Calculated properties

Formula & Space group & Functional & Result \\
\hline
Au₅GaSb & P4/mmm, no. 123 & MACE-MPA-0 (machine-learned potential) & E_form -0.04 eV per atom \\
HfAg5 & P4/mmm & PET-OMat-S (machine-learned potential) & C44 44.26 GPa; Poisson's ratio νH in the Hill approximation 0.386; polycrystalline longitudinal sound velocity 3.323 km s⁻¹; polycrystalline shear wave velocity 1.434 km s⁻¹; Debye temperature from elastic constants 182.7 K \\
TiMo₃C₂P₂ & P3m1, no. 156 & MACE-MPA-0 (machine-learned potential) & E_form -0.54 eV per atom \\
Ba2SrMg2Sb4 & C2/m & r2SCAN & E_form -1.07 eV per atom \\